DFT results

compound; symmetry; theory; electron effective mass m* [m_e]
ZrW2O8; C2/c; MS0; 1.40